formula & symmetry & method & result \\
\hline
trigonal AsFeO$_6$Ti & P$\bar{3}$1c & r2SCAN+U & elastic modulus c$_{11}$ 384 GPa; elastic modulus c$_{12}$ 170 GPa; elastic modulus c$_{13}$ 119 GPa; elastic modulus c$_{33}$ 268 GPa; elastic modulus c$_{44}$ 98.0 GPa; elastic modulus c$_{15}$ -1.3 GPa \\
trigonal Ba$_3$CdO$_9$Ta$_2$ & P$\bar{3}$m1 & r²SCAN & elastic modulus c$_{11}$ 249 GPa; elastic modulus c$_{12}$ 94.9 GPa; elastic modulus c$_{13}$ 96.0 GPa; elastic modulus c$_{33}$ 244 GPa; elastic modulus c$_{44}$ 70.1 GPa; elastic modulus c$_{14}$ -0.7 GPa \\
triclinic C$_{22}$H$_{16}$N$_2$O & P1 & r2SCAN+rVV10 & elastic modulus c$_{11}$ 16.1 GPa; elastic modulus c$_{12}$ 10.1 GPa; elastic modulus c$_{13}$ 8.8 GPa; elastic modulus c$_{22}$ 20.9 GPa; elastic modulus c$_{23}$ 7.3 GPa; elastic modulus c$_{33}$ 22.7 GPa \\
Ba4Rh & Cmmm & r2SCAN+rVV10 & elastic modulus c$_{11}$ 15.0 GPa; elastic modulus c$_{12}$ 9.1 GPa; elastic modulus c$_{13}$ 4.2 GPa; elastic modulus c$_{22}$ 12.2 GPa; elastic modulus c$_{23}$ 10.3 GPa; elastic modulus c$_{33}$ 25.3 GPa \\
Y5SiTe5 & C2/m & r2SCAN+rVV10 & elastic modulus c$_{46}$ 0.6 GPa \\
Ag3PSe4 & Pmn21 & r²SCAN & elastic modulus c$_{44}$ 12.2 GPa; elastic modulus c$_{55}$ 10.8 GPa; elastic modulus c$_{66}$ 9.0 GPa \\
tetragonal Ge$_5$La$_8$Te & I$\bar{4}$ & r²SCAN & elastic modulus c$_{11}$ 92.5 GPa; elastic modulus c$_{12}$ 24.6 GPa; elastic modulus c$_{13}$ 30.5 GPa; elastic modulus c$_{33}$ 97.7 GPa; elastic modulus c$_{44}$ 24.6 GPa; elastic modulus c$_{66}$ 21.9 GPa \\
monoclinic O$_6$PtSr$_2$Te & C2/m & r²SCAN & elastic modulus c$_{44}$ 89.2 GPa; elastic modulus c$_{55}$ 33.3 GPa; elastic modulus c$_{66}$ 23.3 GPa; elastic modulus c$_{15}$ 1.5 GPa; elastic modulus c$_{25}$ 8.8 GPa; elastic modulus c$_{35}$ 37.2 GPa \\
rhombohedral F$_6$MnZn$_2$ & R3 & r2SCAN+U & elastic modulus c$_{15}$ 1.7 GPa \\
orthorhombic Te$_5$Ti & Cmcm & r2SCAN+rVV10 & elastic modulus c$_{11}$ 85.2 GPa; elastic modulus c$_{12}$ 4.9 GPa; elastic modulus c$_{13}$ 26.2 GPa; elastic modulus c$_{22}$ 31.6 GPa; elastic modulus c$_{23}$ 5.6 GPa; elastic modulus c$_{33}$ 75.2 GPa \\
triclinic C$_4$H$_{12}$N$_6$O$_3$ & P$\bar{1}$ & r2SCAN+rVV10 & elastic modulus c$_{11}$ 20.3 GPa; elastic modulus c$_{12}$ 9.7 GPa; elastic modulus c$_{13}$ 11.3 GPa; elastic modulus c$_{22}$ 28.0 GPa; elastic modulus c$_{23}$ 11.6 GPa; elastic modulus c$_{33}$ 23.6 GPa \\
NdSeF & P4/nmm & r²SCAN & elastic modulus c$_{11}$ 158 GPa; elastic modulus c$_{12}$ 64.8 GPa; elastic modulus c$_{13}$ 70.5 GPa; elastic modulus c$_{33}$ 131 GPa; elastic modulus c$_{44}$ 51.2 GPa; elastic modulus c$_{66}$ 65.4 GPa \\